When Ni substituting for Zn in Mg3Sc2Au2Zn (P-4m2) (1 in 4) is calculated with DFT-HSE06, the ΔE_sub is 0.17 eV.

When Se substituting for O in pyrite-type PbO2 (Pa-3) (1 in 16) is calculated with r2SCAN+rVV10, the ΔE_sub is 3.24 eV.

When Ge substituting for In (next to 4 Sb) in In5P2AsSb2 (F222) (1 in 15) is calculated with r2SCAN+rVV10, the ΔE_sub is 1.18 eV.

We ran MACE-MPA-0 (machine-learned potential) on the point defect Si_{C} (next to 4 Nb and 2 V) in VNb₄C₅ (#12) (1 of 15 replaced) and found that its ΔE_sub is 1.38 eV.

We ran r2SCAN+D3(BJ) on the point defect Zr_{In} in Bi2Te3-type In₂Te₃ (#166) (1 of 14 replaced) and found that its ΔE_sub is -1.83 eV.

When the point defect Ge_{P} (site 4 of 6) in Ga₇P₆As (#8) (1 of 12 replaced) is calculated with WC (remark: doubtful: it includes the strain energy of another functional's geometry), the ΔE_sub is 1.44 eV.

When the point defect Nb_{Zr} (11-fold site) in Zr₇Hf₂ (#189) (1 of 21 replaced) is calculated with SevenNet-0 (machine-learned potential), the ΔE_sub is 0.28 eV.

We ran AM05 on the point defect Si_{As} (site 2 of 4) in Mn₄As₆S₃ (#160) (1 of 12 replaced) (remark: doubtful: it includes the strain energy of another functional's geometry) and found that its ΔE_sub is 0.14 eV.

We ran DFT-PBEsol on the point defect Si_{C} (site 1 of 2) in Nb₂TaC₃ (#12) (1 of 18 replaced) and found that its ΔE_sub is 3.23 eV.

When the point defect C_{O} (site 3 of 4) in CaGe₂O₅ (#55) (1 of 20 replaced) is calculated with DFT-r2SCAN, the ΔE_sub is 7.08 eV.

We ran DFT-r2SCAN on the point defect Pd_{Mg} in akimotoite (MgSiO₃) (#148) (1 of 8 replaced) and found that its ΔE_sub is 6.60 eV.

When S substituting for P (site 2 of 2) in La4P3F (Cmmm) (1 in 12) is calculated with DFT-r2SCAN (remark: doubtful: the cell may not be fully relaxed), the ΔE_sub is -1.24 eV.

We ran DFT-r2SCAN on the point defect Hf_{Pu} in Zn₂Pu (#227) (1 of 8 replaced) and found that its ΔE_sub is 0.35 eV.

We ran DFT-r2SCAN on the point defect Te_{Sb} in AuCs₂Sb (#63) (1 of 8 replaced) and found that its ΔE_sub is 0.03 eV.

When the point defect Ga_{Si} (site 1 of 6) in PtSi₃As₂ (#1) (1 of 18 replaced) is calculated with DFT-r2SCAN, the ΔE_sub is 0.38 eV.

We ran DFT-HSE06 on the point defect Si_{Ga} (5-fold site) in Ga₄Au₇Y₃ (#2) (1 of 8 replaced) and found that its ΔE_sub is 0.13 eV.

We ran DFT-HSE06 on the point defect Ge_{Al} in Al₂Cu₂Ca (#139) (1 of 10 replaced) and found that its ΔE_sub is -0.10 eV.

When the point defect Hf_{Ti} in Al₅RuTi (#123) (1 of 4 replaced) is calculated with DFT-HSE06, the ΔE_sub is -0.17 eV.

We ran MACE-MPA-0 (machine-learned potential) on the point defect Cd_{Pb} (site 1 of 4) in Sn₃Pb₄S₆Se (#8) (1 of 12 replaced) and found that its ΔE_sub is 0.20 eV.

When Hf substituting for Y in YScPt (P31m) (1 in 9) is calculated with PET-OMAD-S (machine-learned potential), the ΔE_sub is 0.53 eV.

We ran DFT-HSE06 on the point defect Au_{Mg} in MgCaS₂O₈ (#164) (1 of 6 replaced) (remark: doubtful: it includes the strain energy of another functional's geometry) and found that its ΔE_sub is 8.82 eV.

We ran AM05 on the point defect Bi_{Ag} in orthorhombic AgCNS (1 of 8 replaced) (remark: doubtful: it includes the strain energy of another functional's geometry) and found that its ΔE_sub is 1.26 eV.

When the point defect Te_{As} in In₂Cs₂As₂O (#12) (1 of 8 replaced) is calculated with N12 (remark: doubtful: it includes the strain energy of another functional's geometry), the ΔE_sub is -0.04 eV.

We ran DFT-HSE06 on the point defect Sb_{Te} (site 1 of 2) in Zn₂Cd₂SeTe₃ (#5) (1 of 12 replaced) (remark: doubtful: it includes the strain energy of another functional's geometry) and found that its ΔE_sub is 2.15 eV.